DFT-r2SCAN predicts that tetragonal Ti₃Ir₂Pd in P4/mmm has a mean Ti Bader volume of 9.6 Å^3, a mean Ir Bader volume of 20.8 Å^3 and a mean Pd Bader volume of 20.5 Å^3. DFT-r2SCAN predicts that BiRuSe in P21/c has a theoretical smallest direct gap of 0.64 eV and a theoretical band gap in the presence of spin-orbit coupling of 0.45 eV. r2SCAN+rVV10 gives orthorhombic cesium lead tribromide a nearest-neighbour Pb–Br distance of 2.98 Å and a nearest-neighbour Cs–Br distance of 3.62 Å. DFT-r2SCAN gives SrCu4Si2 in I4/mcm a Cu 3d orbital occupancy per atom of 9.7, an occupied Cu 3d band center relative to the Fermi level of -3.48 eV, a Si 3p orbital occupancy per atom of 3.6 and an occupied Si 3p band center relative to the Fermi level of -3.35 eV. DFT-HSE06 predicts that monoclinic Ba₃EuPa₂O₉ in C2 has a theoretical E_gap of 1.48 eV. DFT-r2SCAN gives trigonal Rh₂PtIn₃ in P-3m1 a position of the reflectivity dip of 490 nm and a R at the reflectance dip of 36 %. DFT-HSE06 gives trigonal Ca₂IBr₃ in P-3m1 a theoretical E_gap of 5.28 eV. r2SCAN+U predicts that orthorhombic ZnNiTiO(PO₄)₂ in Pnma has a Ni quadrupolar coupling constant C_Q (absolute value) of 11.8 MHz, a position of the highest-frequency peak in the nickel NQR spectrum of 6.46 MHz, an EFG tensor eigenvalue V_zz for Ti of -2.11 ×10²¹ V/m², an electric field gradient asymmetry η at the titanium nucleus of 0.20, a Ti quadrupolar coupling constant C_Q (absolute value) of 12.6 MHz and a position of the highest-frequency peak in the titanium NQR spectrum of 2.69 MHz. r2SCAN+rVV10 predicts that monoclinic BaHgPuTe₃ in P2₁/m has a mean atoms-in-molecules (AIM) charge on Ba of 1.39 e, a mean atoms-in-molecules (AIM) charge on Hg of -0.08 e, a mean atoms-in-molecules (AIM) charge on Pu of 1.58 e and a mean atoms-in-molecules (AIM) charge on Te of -0.96 e. r2SCAN+rVV10 gives monoclinic CsAg₂BrCl₂ in P2₁/m a theoretical E_gap of 2.42 eV. DFT-r2SCAN gives cubic YScRu₄ in F-43m a slope of ln(magnetic moment) vs. ln(volume) of 6.23 and a bulk modulus −V(∂P/∂V) of 187 GPa. r2SCAN+rVV10 predicts that monoclinic C₁₆H₁₆Se₂ in P2₁/c has an atomic volume of 9.3 Å3/atom. DFT-r2SCAN predicts that hexagonal Sc₆ZnAs₂ in P-62m has an atomic volume of 20.6 Å3/atom. r2SCAN+rVV10 predicts that trigonal MgScGaCl₆ in P-31c has an electric field gradient asymmetry η at the gallium nucleus of 0.00, a Ga quadrupolar coupling constant C_Q (absolute value) of 1.91 MHz, a position of the highest-frequency peak in the gallium NQR spectrum of 0.954 MHz, an EFG tensor eigenvalue V_zz for Cl of -5.70 ×10²¹ V/m², an electric field gradient asymmetry η at the chlorine nucleus of 0.33 and a Cl quadrupolar coupling constant C_Q (absolute value) of 11.3 MHz. DFT-r2SCAN predicts that monoclinic AgIrS₂ in P2/c has an Ag 4d orbital occupancy per atom of 9.8, a barycentre of the filled part of the Ag 4d band referenced to the valence band edge E_v of -4.11 eV, an Ir 5d orbital occupancy per atom of 7.6, a barycentre of the filled part of the Ir 5d band referenced to the valence band edge E_v of -2.84 eV, a S 3p orbital occupancy per atom of 4.5 and a barycentre of the filled part of the S 3p band referenced to the valence band edge E_v of -4.39 eV. r2SCAN+rVV10 predicts that monoclinic KGdSiTe₄ in P2₁ has a m*_h,b of 0.46 mₑ, a hole effective mass m_h* at 7° from [100] of 2.1 mₑ and a hole effective mass at 7° from the normal to the ab plane of 7.6 mₑ.